Q: What does r²SCAN+SOC give for the (11-20) surface of Ti2Nb2C3N [R-3m] (7.7 Å film)?
A: The density of electronic states g(E) within roughly 0.2 eV on either side of the Fermi level is 0.346 states/eV per atom.